Computed values

Formula & Space group & Case & Method & Result \\
\hline
copper chromate & C2/c, No. 15 & neutral Cu-site vacancy, 36-atom supercell & DFT-PBEsol & mean outward shift of the defect site's first shell of neighbours 0.205 Å; largest shift of a host atom 0.308 Å \\
ScFe2CP & Cmcm, No. 63 & neutral Fe antisite on the P site, 30-site supercell, all Δμ = 0 relative to the elemental phases & DFT-PBEsol & formation energy 3.45 eV \\